Calculated properties

r2SCAN meta-GGA run on Ca6TiO8 [Fm-3m] finished: formation energy = -3.3 eV/atom
PET-OMAD-S (machine-learned potential) run on MgHf₃N [Cmcm] finished: formation energy = -0.8 eV/atom